| crystal | space group | method | result |
|---|---|---|---|
| tetragonal Ca$_{2}$Ni$_{4}$GaP$_{3}$ | P$\bar{4}$m2, No. 115 | r²SCAN | Ga NQCC (absolute value) 36.6 MHz; max. NQR freq. (Ga) 18.3 MHz |
| SrLa2PtO6 | P21/c | r²SCAN | La NQCC (absolute value) 77.2 MHz; max. NQR freq. (La) 16.1 MHz |
| tetragonal BiMnPtO$_{6}$ | P4$_{2}$nm, No. 102 | r²SCAN | Mn NQCC (absolute value) 23.8 MHz; max. NQR freq. (Mn) 6.61 MHz |
| CrRu4Ga3 | I4/mmm | r²SCAN | Ru NQCC (absolute value) 9.83 MHz; max. NQR freq. (Ru) 2.95 MHz |